Simulation summary

B2AsP (Pmc21); WC (remark: doubtful: it includes the strain energy of another functional's geometry); excess enthalpy over a mechanical mixture of P63mc BP and P63mc BAs 7.823 meV/atom